When Ge<sub>2</sub>Si (I4/mmm) (initial structure: MoSi<sub>2</sub> type) is calculated with r2SCAN-L, the formation energy is 0.60 eV/atom.
When Zr<sub>2</sub>VS<sub>4</sub>Se<sub>2</sub> (P3m1) (pressurized to 6 GPa) is calculated with LDA, the density of states within about 0.2 eV of the Fermi level is 0.468 states/eV per atom, the spin polarisation near the Fermi level is -17.98 % and the largest spin moment on one atom is 0.453 μB.
We ran r²SCAN on UPb2 (Cmmm) and found that its density of states within about 0.2 eV of the Fermi level is 0.652 states/eV per atom, its spin polarisation near the Fermi level is 26.41 % and its largest spin moment on one atom is 2.709 μB.
We ran HSE06@PBE on perovskite LuGaO<sub>3</sub> and found that its calculated band gap is 5.55 eV.